At the hybrid DFT (HSE06) level, a Si dangling bond (backed by three C) with B in place of the Si near the interface of nitrided SiO2 on the polar faces of 4H-SiC (0.7 Å into the 4H-SiC from interface 1, the Si face, (0001), of 4H-SiC against nitrided SiO2) (remark: one site in one model) shows a spin-only total magnetic moment of the supercell, charge state 0 of 0.00 μ_B, a nearest-neighbor distance of the B atom, to C, charge state 0 of 1.636 Å and an IAO charge on the boron atom (q = 0) of 0.24 e.
According to hybrid DFT (HSE06), oxygen vacancy with incorporated hydrogen near the interface between amorphous HfO2 and the amorphous SiO2 beneath it (1.5 Å deep in a-SiO2, measured from interface 1) (remark: one site in one model) has a spin-only total magnetic moment of the supercell, charge state 0 of 1 μ_B, a nearest-neighbor distance of the H atom, to Si, charge state 0 of 1.492 Å, an IAO charge on the hydrogen atom (q = 0) of -0.18 e and a largest local magnetic moment by Hirshfeld analysis, on Hf, charge state 0 of 0.43 μ_B.